Q: What does DFT (PBEsol) give for Pt4Ag2InGa (P4/mmm) (+1% biaxial strain in the (001) plane)?
A: The calculated band gap is 0.00 eV.

Q: What does CAM-B3LYP give for YTa$_7$O$_{19}$ (P$\bar{6}$c2) ((0001) biaxial strain, ε = +0.5%)?
A: The calculated band gap is 7.92 eV.

Q: What does DFT (PBEsol) give for CdPbTe$_2$ (P4/mmm)?
A: The calculated band gap is 0.00 eV.

Q: What does DD-RSH-CAM give for C$_{18}$H$_{16}$N$_4$O$_2$ (P$\bar{1}$) (4 GPa)?
A: The calculated band gap is 3.24 eV.

Q: What does r2SCANh give for BeAg2SiTe3S (P1)?
A: The calculated band gap is 2.10 eV.

Q: What does SCAN give for BaSn$_7$P$_{10}$ (P1)?
A: The calculated band gap is 1.12 eV.

Task: estimate the DFT (PBEsol) result for Ag$_3$AuIn$_5$Sn$_3$ (Cm).
Answer: calculated band gap 0.00 eV

Q: What does evGW0@PBEsol give for CaHF (Pmmn)?
A: The calculated band gap is 5.48 eV.

Q: What does TPSS give for CaLa$_2$O$_4$ (Fd$\bar{3}$m) (cell parameters taken from CaY$_2$O$_4$)?
A: The calculated band gap is 3.82 eV.

Task: estimate the HSE06 hybrid DFT result for BaSc2Se4O12 (P-1).
Answer: calculated band gap 5.64 eV

Task: estimate the HSE06 hybrid DFT result for Sc$_6$TeSe (Amm2) ((001) in-plane biaxial strain of +3%, no out-of-plane cell relaxation).
Answer: calculated band gap 0.00 eV

Q: What does MS-B86bl give for WAlGe (I4mm)?
A: The calculated band gap is 0.00 eV.

Q: What does DFT (PBEsol) give for FeNi$_{12}$Ag$_3$ (P4/mmm)?
A: The calculated band gap is 0.00 eV.

Task: estimate the PBEsol+DMFT result for TiCrB4 (P6/mmm) (on the lattice of MnCrB4).
Answer: calculated band gap 0.00 eV

Q: What does DFT (PBEsol) give for Ba$_2$ScBiN$_6$ (P4/mmm) (+1.6% [110] uniaxial strain)?
A: The calculated band gap is 0.00 eV.

Q: What does r2SCAN meta-GGA give for V2ZnO (Cmcm) (on the lattice of Ti2ZnO)?
A: The calculated band gap is 0.00 eV.